Computed values

compound	symmetry	case	theory	remark	formation enthalpy [eV]
WMoRu6	P-6m2	neutral W-on-Ru antisite (site 2 of 2), 24-atom cell, from the pure elements	RPBE	doubtful: it includes the strain energy of another functional's geometry	0.53
zinc blende GaN	F-43m, No. 216	neutral hydrogen interstitial defect (H_i), 32-site supercell, μ_N at the N-rich limit	AM05	doubtful: it includes the strain energy of another functional's geometry	2.82
HfTi2N3	P-3m1, No. 164	neutral nitrogen-site vacancy (V_N) (next to 3 Hf and 3 Ti), 24-atom supercell, elemental reference states	PBE	doubtful: it includes the strain energy of another functional's geometry	2.88
ordered W0.25Mo0.75Te2	P-6m2, No. 187	neutral molybdenum-site vacancy (V_Mo) (site 2 of 2), 36-atom supercell, elemental reference states	MACE-MPA-0 (machine-learned potential)	doubtful: it includes the strain energy of another functional's geometry	2.05
anhydrite III (CaSO4)	P6_222, No. 180	neutral calcium-site vacancy (V_Ca), 36-atom supercell, elemental reference states	PET-OMat-S (machine-learned potential)	-	10.63
Hf3Zr2N5	C2/m	neutral Zr vacancy, 30-atom cell, from the pure elements	r2SCAN	doubtful	2.54
ordered W0.25Mo0.75S2	Pmm2, No. 25	neutral sulfur-site vacancy (V_S) (site 1 of 4), 24-atom supercell, elemental reference states	r2SCAN+D3(BJ)	-	3.50
CuPt	P4/mmm, No. 123	neutral platinum-site vacancy (V_Pt) (next to 4 Cu and 8 Pt), 24-site supercell, μ_Pt at the Pt-rich limit	r2SCAN+rVV10	doubtful: it includes the strain energy of another functional's geometry	1.51
SnPtS3Se	Ima2, No. 46	neutral selenium-on-sulfur antisite defect (Se_S) (next to 2 Pt and 1 Sn), 24-atom supercell, elemental reference states	PET-OMat-S (machine-learned potential)	-	0.03
cubic Laves phase CaIr2	-	neutral iridium-on-calcium antisite defect (Ir_Ca), 24-site supercell, μ_Ca at the Ca-rich limit	PET-OMAD-S (machine-learned potential)	-	3.88
Fe2B	I4/mcm, No. 140	neutral iron-site vacancy (V_Fe), 24-site supercell, μ_B at the B-rich limit	PBEsol	-	1.71
ordered LiSbSe1.5S0.5	P1, No. 1	neutral nitrogen interstitial defect (N_i), 32-atom supercell, elemental reference states	MACE-MPA-0+D3(BJ) (machine-learned potential)	-	1.67